DFT (PBEsol) run on InB4NAs4 (R3m), -2.4% biaxial strain in the (10-10) plane finished: minimum optical phonon frequency ω_min at the Γ point (imaginary modes negative) = 60.16 cm⁻¹